| Compound | Space group | System | Theory | Walk-off angle along the optimal phase-matching direction at 1064 nm [degrees] | Birefringence at 1064 nm | Shortest phase-matched second-harmonic wavelength [nm] |
|---|---|---|---|---|---|---|
| B$_{2}$F$_{2}$O$_{3}$Sr | P6$_{3}$cm | wavelength: 1064 | crystal optics for second-harmonic generation (r2SCAN's bands, shifted to HSE06's gap) | 0.4 | 0.014 | 426 |
| B$_{2}$FLi$_{3}$O$_{4}$ | P2$_{1}$ | wavelength: 1064 | crystal optics for second-harmonic generation (r2SCAN's bands, shifted to HSE06's gap) | 2.5 | 0.097 | 173 |